Simulation summary

We ran r2SCAN meta-GGA on Ag_Cu^× (next to 2 Ag, 4 Cu, 2 Ni and 4 Sn) in Ag5Cu6NiSn4 (Pm) (pure-element reservoirs, 32-atom supercell) (remark: doubtful: it includes the strain energy of another functional's geometry) and found that its formation energy is 0.34 eV.
When V_Sc^× in CuNi4Sc (F-43m) (pure-element reservoirs, 24-atom supercell) is calculated with DFT (PBEsol), the formation energy is 5.08 eV.